DFT results

Calculations on CsMnCu3As2 (space group P-3m1) with r²SCAN+rVV10 yield a largest atomic moment of 3.77 μB, a magnetisation of 0.00 T, a size of the spin polarisation at Fermi level of 0.0 % and a lead of parallel spins over the best other order of -68 meV per magnetic atom. Calculations on BaLu3ZrN5 (space group R3m) with hybrid DFT (HSE06) yield a calculated least direct gap of 1.28 eV. Calculations on NiPO4 (space group C2/c) (double counting: following, kelvin: 600) with PBEsol+DMFT at 600 K, paramagnetic yield a gap of the paramagnet by DMFT of 0.3 eV, a paramagnet's largest lasting local moment along one axis by DMFT of 1.0 μB and a largest instantaneous local moment along one axis by DMFT of 1.33 μB. With hybrid DFT (HSE06), we obtain for LaBN2 (space group I4/mcm) a calculated band gap of 2.37 eV.